Task: estimate the PBEsol on rescaled r²SCAN geometries result for a pair of substitutional Ta and Cl atoms on the Cu sublattice of copper (#225) (separated by 4.58 Å, their lattice sites by 4.37 Å, 2 host atoms adjacent to both, 108-site supercell) (remark: the same calculation in r2SCAN missed its lab check on indium's pairs in Cu and Ag; the interaction reaches far, so further shells and periodic images may matter).
Answer: binding energy (positive if they attract) 0.079 eV